Computed values

With r2SCAN+rVV10, we obtain for Pb2Cu2Br7 (C2/m) a V/N of 32 A^3/atom. With DFT (r2SCAN), we obtain for LiScPtAl (F-43m) a n(Sc 3d) per atom summed over filled states of 1.9, a barycentre of the filled part of the Sc 3d band referenced to the Fermi energy of -2.09 eV, a n(Pt 5d) per atom summed over filled states of 9.0, a barycentre of the filled part of the Pt 5d band referenced to the Fermi energy of -3.71 eV, a n(Al 3p) per atom summed over filled states of 2.7 and a barycentre of the filled part of the Al 3p band referenced to the Fermi energy of -2.37 eV. With DFT (r2SCAN), we obtain for Ni2RhCu5 (Pbam) an interband imaginary permittivity ε″ at 3 eV of 12 and an interband imaginary permittivity ε″ at 5 eV of 4.8. With DFT (r2SCAN), we obtain for Hf4IrCu3 (Pmmm) a V/N of 17 A^3/atom.